Computed values

[PBE] cubic Zn4TeO3 [P-43m, cubic]: energy of mixing from ZnTe and ZnO in the F-43m structure = 253.4 meV/atom